Li₂ZnGeSe₄ in No. 7, Cd on the Li site (site 1 of 2), site fraction 1/8 by r2SCAN meta-GGA => energy of substitution 2.16 eV